Calculated properties

gaseous SnF(dmamp) (name: (1-dimethylamino-2-methyl-2-propoxo)fluorotin) was studied in G0W0@ωB97X-D3(BJ)//ωB97X-D3(BJ) (remark: not checked against measurements), where its binding energy of occupied level 8 (counted from the highest, with levels of like energy grouped) equals 13.0 eV, its binding energy of occupied level 9 (counted from the highest, with levels of like energy grouped) equals 13.8 eV, its binding energy of occupied level 10 (counted from the highest, with levels of like energy grouped) equals 14.0 eV, its binding energy of occupied level 11 (counted from the highest, with levels of like energy grouped) equals 14.4 eV, its binding energy of occupied level 12 (counted from the highest, with levels of like energy grouped) equals 14.8 eV and its binding energy of occupied level 13 (counted from the highest, with levels of like energy grouped) equals 15.3 eV.
Within r2SCAN + harmonic transition-state theory, O migration by the interstitial mechanism in ZrN [Fm-3m] (under 1 bar each of H2O and H2, as if the solution stayed dilute and no compound formed) (remark: not checked against measurements) is found to have a log10 of the permeability in atoms/(m s) (100 °C) of -31.4, a log10 of the permeability in atoms/(m s) (400 °C) of -8.2 and a log10 of the permeability in atoms/(m s) (800 °C) of 2.7.
Within DFT (PBEsol), an α-In2Se3-type monolayer of Al2Te3 (in a form with sixfold metals and the middle anion off-centre, on the polar form's lattice) (remark: not checked against measurements; the gap closes away from the polar form, so it's sensitive to the k-mesh) is found to have an energy relative to the polar form of 38.91 meV per 5-atom cell.
Within HSE06-D3(BJ)//r2SCAN+rVV10, the ligand transfer F* + Ga(CH3)3 → CH3* + GaF(CH3)2, which hands CH3 to a top Zr atom (originally bonded to 5 F and 3 O) on fluorinated monoclinic ZrO2(-111), with 18.0 F per nm² (1.33 nm² cell) (remark: not checked against measurements; the starting site has a lower form; the surface is metastable, as it has a lower form) is found to have an energy of the most strongly bound state found (relative to the separated reactants) of -1.20 eV and a reaction energy (from the most strongly bound state found to the separated products) of 2.10 eV.
The reaction Zn-O-H* + SiCl4 → Zn-O-SiCl3* + HCl (next cycle's ligand exchange; following O-H* + ZnMe2 → O-ZnMe* + CH4 and then O-ZnMe* + H2O → O-Zn(OH)* + CH4; the grafted Zn is bonded to one O and one OH of the surface) on α-cristobalite SiO2(101) with 4.9 single silanols per nm² (1.63 nm² cell) was studied in HSE06-D3(BJ)//r2SCAN+rVV10 (remark: not checked against measurements), where its adsorption energy before reaction (negative if bound) equals -0.53 eV and its reaction energy (from the separated reactants to the separated products, at the best site found) equals -0.77 eV.
Within RPBE at r2SCAN's lattice, a vacant arsenic site neighboring a silicon substitutional on gallium in zinc-blende gallium monoarsenide [F4̄3m] (charge 0, Cs symmetry, local vibrational mode: the highest of 3) is found to have a harmonic wavenumber (64-site cell, one k-point) of 315 cm-1.
Within transition-state theory with Eckart tunneling on PW6B95-D3(BJ)//ωB97X-D3(BJ), the gas-phase silylation Rh(acac)(COD) + SiHCl₃ → Rh(SiCl₃)(COD) + Hacac (Hacac: acetylacetone (enol), acac: acetylacetonate, cod: 1,5-cyclooctadiene) (remark: not checked against measurements) is found to have a log10 of the rate constant in cm³ molecule⁻¹ s⁻¹ (100 °C, high-pressure limit) of -24.4, a log10 of the rate constant in cm³ molecule⁻¹ s⁻¹ (200 °C, high-pressure limit) of -22.4, a log10 of the rate constant in cm³ molecule⁻¹ s⁻¹ (300 °C, high-pressure limit) of -21.0 and a log10 of the rate constant in cm³ molecule⁻¹ s⁻¹ (400 °C, high-pressure limit) of -20.1.
An interstitial hydrogen atom neighboring a magnesium substitutional on boron in cubic boron nitride (BN) [F4̄3m] (lowest-energy configuration for each charge state) was studied in DD-r2SCAN (remark: not checked against measurements), where its transition level above valence band (0/-2) equals 5.20 eV, its pressure coefficient of the transition level's height above the valence band (0/-2) equals 9 meV/GPa and its pressure coefficient of the transition level's depth below the conduction band (0/-2) equals -5 meV/GPa.